With r2SCAN+SOC, we obtain for Pd substituting for Ag (next to 8 Ca) in Ca6IrAg5 (#12) (1 in 15) (remark: doubtful: it includes the strain energy of another functional's geometry) a substitution energy of -0.8 eV.
With HSE, we obtain for Ga substituting for Al in LaZn2Al2 (I4/mmm) (1 in 10) (remark: doubtful: it includes the strain energy of another functional's geometry) a substitution energy of -0.1 eV.